r²SCAN gives Ba incorporated on the Sr sublattice in Mg2PdSr (Cmcm, no. 63) (1/8 substitution) a mean density of states in a window of roughly ±0.4 eV centred on EF of 0.532 states/eV per atom.

DFT-LDA predicts that Sb incorporated on the Si sublattice in Al3SiSr (I4mm, no. 107) (1/5 substitution) has a mean density of states in a window of roughly ±0.4 eV centred on EF of 0.433 states/eV per atom.

HSE06+D3(BJ) gives ordered PtSe1.6Te0.4 (P-3m1, no. 164) a mean density of states in a window of roughly ±0.4 eV centred on EF of 0.219 states/eV per atom.

GGA-PBEsol gives a neutral missing In atom (next to 4 Au, 3 In and 3 Sn) in Au4In4SbSn3 (P1, no. 1) (36 atoms per supercell) a mean density of states in a window of roughly ±0.4 eV centred on EF of 0.389 states/eV per atom.

r²SCAN predicts that L21 AlCo2Hf has a mean density of states in a window of roughly ±0.4 eV centred on EF of 0.360 states/eV per atom, a spin polarisation of the electronic states near the Fermi level of 72.16 % and a highest spin moment of any atom of 0.769 Bohr magnetons.

v2-sregTM predicts that Mg incorporated on the Ca sublattice in CaZn (P63/mmc, no. 194) (with 25% magnesium) has a mean density of states in a window of roughly ±0.4 eV centred on EF of 0.623 states/eV per atom.

TM predicts that neutral Bi on the Sc site (4-fold site) in BiS2Sc4 (P21/m, no. 11) (28 atoms per supercell) has a mean density of states in a window of roughly ±0.4 eV centred on EF of 0.574 states/eV per atom.

GGA-PBEsol predicts that Cu2FeInSe4 (I-42m, no. 121) has a mean density of states in a window of roughly ±0.4 eV centred on EF of 0.506 states/eV per atom, a spin polarisation of the electronic states near the Fermi level of -15.16 % and a highest spin moment of any atom of 3.118 Bohr magnetons.

HLE17 gives CrIrTi2 (Fm-3m, no. 225) (remark: doubtful) a mean density of states in a window of roughly ±0.4 eV centred on EF of 0.846 states/eV per atom, a spin polarisation of the electronic states near the Fermi level of -45.60 % and a highest spin moment of any atom of 3.383 Bohr magnetons.

GGA-PBEsol predicts that Ag4Al7 (P1, no. 1) has a mean density of states in a window of roughly ±0.4 eV centred on EF of 0.316 states/eV per atom.

r2SCAN-L predicts that Hf incorporated on the Ti sublattice in Bi4Ti (C2/c, no. 15) (1/6 substitution) has a mean density of states in a window of roughly ±0.4 eV centred on EF of 0.661 states/eV per atom.

vdW-DF2 predicts that Mn substituting for Ti in TiNbSi2As2 (P4mm) (1 in 4) has a mean density of states in a window of roughly ±0.4 eV centred on EF of 0.339 states/eV per atom, a spin polarisation of the electronic states near the Fermi level of 8.56 %, a total magnetization of the cell of 1.625 Bohr magnetons and a highest spin moment of any atom of 1.932 Bohr magnetons.

r²SCAN predicts that Sn substituting for Fe (next to 4 Fe and 4 Ge) in Fe3Ge (Fm-3m) (1 in 24) has a mean density of states in a window of roughly ±0.4 eV centred on EF of 0.603 states/eV per atom, a spin polarisation of the electronic states near the Fermi level of -43.93 %, a total magnetization of the cell of 56.34 Bohr magnetons and a highest spin moment of any atom of 2.840 Bohr magnetons.

r2SCAN+SOC predicts that Si incorporated on the Ga sublattice in rock-salt gallium monotelluride (Fm-3m, no. 225) (1/27 substitution) (remark: doubtful) has a mean density of states in a window of roughly ±0.4 eV centred on EF of 0.465 states/eV per atom.

HSE predicts that a neutral In vacancy (next to 5 In) in BaZnIn6 (P4/mmm) (32-atom cell) has a mean density of states in a window of roughly ±0.4 eV centred on EF of 0.272 states/eV per atom.

HSE gives Ti incorporated on the Ta sublattice in theta-tantalum(III) nitride (P-6m2, no. 187) (1/18 substitution) a mean density of states in a window of roughly ±0.4 eV centred on EF of 0.162 states/eV per atom.

MS0 predicts that AgCuPd3Sb (Pm, no. 6) has a mean density of states in a window of roughly ±0.4 eV centred on EF of 0.359 states/eV per atom.

WC gives ordered In0.5Ga0.5 (Cmmm, no. 65) a mean density of states in a window of roughly ±0.4 eV centred on EF of 0.427 states/eV per atom.

r²SCAN gives Ca2Ag4SnGe3 (Amm2) a mean density of states in a window of roughly ±0.4 eV centred on EF of 0.317 states/eV per atom and a ΔE_mix vs. I4/mmm CaAg2Ge2 and I4/mmm CaAg2Sn2 of 9.221 meV per atom.

OFR2 predicts that Sn incorporated on the Ga sublattice (14-fold site) in Ga3NiRh2 (P4/mmm, no. 123) (1/12 substitution) has a mean density of states in a window of roughly ±0.4 eV centred on EF of 0.461 states/eV per atom.

mTASK gives a neutral missing Ge atom (site 2 of 2) in Ge3Mo12Pt (Pmmm, no. 47) (32 atoms per supercell) a mean density of states in a window of roughly ±0.4 eV centred on EF of 0.510 states/eV per atom.

GGA-PBEsol gives Sc incorporated on the Hf sublattice in AlHfPtRh (I-4m2, no. 119) (1/8 substitution) a mean density of states in a window of roughly ±0.4 eV centred on EF of 0.321 states/eV per atom.

HISS predicts that Al5MoNbTi (P4/mmm, no. 123) has a mean density of states in a window of roughly ±0.4 eV centred on EF of 0.361 states/eV per atom.

r²SCAN gives Zr incorporated on the Hf sublattice (site 5 of 5) in C3Hf5N4Ti2 (R3m, no. 160) (with 6.67% zirconium) a mean density of states in a window of roughly ±0.4 eV centred on EF of 0.247 states/eV per atom.

rVV10 predicts that Pd2SnZr (Fm-3m, no. 225) has a mean density of states in a window of roughly ±0.4 eV centred on EF of 0.464 states/eV per atom.

GGA-PBEsol gives Ta substituting for Nb in NbPd3Zn2 (P4/mmm) (1 in 4) a mean density of states in a window of roughly ±0.4 eV centred on EF of 0.406 states/eV per atom.

GGA-PBEsol gives P incorporated on the Se sublattice (next to 6 La) in La4Se5Y (I4/mmm, no. 139) (1/25 substitution) a mean density of states in a window of roughly ±0.4 eV centred on EF of 0.561 states/eV per atom.

HSE predicts that neutral Ag on the Sn site in Ag5In2Sn (Pmmm, no. 47) (32 atoms per supercell) (remark: doubtful: the k-mesh, or the interpolation on it, may be too coarse) has a mean density of states in a window of roughly ±0.4 eV centred on EF of 0.269 states/eV per atom.

GGA-PBEsol predicts that the (0001) surface of Pd2Se3 (R-3c) (10.9 Å film) has a mean density of states in a window of roughly ±0.4 eV centred on EF of 0.501 states/eV per atom.

DFT-LDA predicts that Ba2Ru3O10 (C2/m) has a mean density of states in a window of roughly ±0.4 eV centred on EF of 0.605 states/eV per atom.

r2SCAN+D3(BJ)+SOC predicts that Y6Si2AsTe3 (P-1) has a mean density of states in a window of roughly ±0.4 eV centred on EF of 0.224 states/eV per atom.

r²SCAN predicts that La3SnO2 (I4/mmm) has a mean density of states in a window of roughly ±0.4 eV centred on EF of 0.399 states/eV per atom.